DFT results

According to r2SCAN+rVV10, the reaction BuSH → SBu* + H* (by S-H scission, opening one of the surface's Si-O bonds; BuSH = butanethiol) on methylated a-SiO2 representing SiOCH, with surface densities of 2.8 nm⁻² for Si-CH3 and 1.4 nm⁻² for OH (1.45 nm² of surface per supercell) (remark: this method missed its lab check on barriers; one patch of a glass that a learned potential made; the slab may have a lower form) has a surface reaction barrier starting from the adsorbed state of 1.46 eV and an apparent barrier (transition state vs. separated reactants) of 0.71 eV. According to r²SCAN, an O atom (bonded to 2 In and 2 Zn; 2.86 Å from the defect) at an O vacancy holding two H (charge +2; as one H on metal and a hydroxyl; the missing O was bonded to 1 In and 3 Zn; nearest metals Zn at 1.9 Å, In at 1.9 Å, Zn at 2.0 Å, Zn at 3.1 Å and Zn at 3.2 Å) in low-density non-crystalline InGaZnO4 (mass density 4.75 g/cm³) (remark: such values missed their lab check; a learned potential made the glass) has a C_Q(¹⁷O) of -2.52 MHz and an electric-field-gradient (EFG) asymmetry η of 0.84.